Computed values

With HSE06, we obtain for an O vacancy with added F near the interface of amorphous Al₂O₃ on β-Ga₂O₃(2̄01) (depth in a-Al₂O₃ = 5.0 Å, relative to interface 1) (remark: one site in one model; a lower structure may be missing; not checked against measurements) a binding energy (positive if bound) relative to interstitial F 5.2 Å into the amorphous Al2O3 (Fermi level at the VBM of β-Ga2O3) of 2.47 eV, a binding energy (positive if bound) relative to interstitial F 5.2 Å into the amorphous Al2O3 (Fermi level at mid-gap of β-Ga2O3) of 2.47 eV and a binding energy (positive if bound) relative to interstitial F 5.2 Å into the amorphous Al2O3 (Fermi level at the CBM of β-Ga2O3) of 2.47 eV.